When Ca$_3$Ga$_2$O$_6$ in No. 139 (at 6 GPa) is calculated with DFT-PBEsol (remark: without LO-TO splitting), the top zone-centre optical mode is 723 cm-1.
When As$_2$Se$_3$ in No. 12 (+3% uniaxial strain along [100], other dimensions held) is calculated with rVV10 (remark: without LO-TO splitting), the top zone-centre optical mode is 227 cm-1.
When MgTiPdIn in No. 99 is calculated with DFT-PBEsol (remark: without LO-TO splitting), the top zone-centre optical mode is 253 cm-1.
When ZrTa2C in Cmmm is calculated with PET-OMat-S (machine-learned potential) (remark: without LO-TO splitting), the top zone-centre optical mode is 700 cm-1.
We ran DFT-r2SCAN on SrCaCl$_2$ in No. 166 (remark: without LO-TO splitting) and found that its top zone-centre optical mode is 215 cm-1.
We ran PET-OMat-S (machine-learned potential) on BeMg$_3$Se$_4$ in No. 160 (remark: without LO-TO splitting) and found that its top zone-centre optical mode is 514 cm-1.
When Ge$_3$Si$_5$ in No. 160 (+1.6% uniaxial strain along [0001], other dimensions held) is calculated with DFT-r2SCAN (remark: without LO-TO splitting), the top zone-centre optical mode is 489 cm-1.
We ran DFT-r2SCAN on Be$_2$Cd$_2$ZnHgS$_6$ in No. 8 (+0.75% shear strain between [100] and [010]) (remark: without LO-TO splitting) and found that its top zone-centre optical mode is 605 cm-1.
When BaAuSi$_3$ in No. 107 is calculated with SevenNet-0 (machine-learned potential) (remark: without LO-TO splitting), the top zone-centre optical mode is 287 cm-1.
When Co4Rh in I4/m (+2% biaxial strain in the (001) plane) is calculated with DFT-PBEsol (remark: without LO-TO splitting), the top zone-centre optical mode is 238 cm-1.
When Ca$_2$Rh$_3$As in No. 166 (+1% biaxial strain in the (0001) plane, other dimensions held) is calculated with PET-OMAD-S (machine-learned potential) (remark: without LO-TO splitting), the top zone-centre optical mode is 264 cm-1.
We ran DFT-HSE06 on SrCaS$_2$O$_8$ in No. 164 (remark: without LO-TO splitting) and found that its top zone-centre optical mode is 1231 cm-1.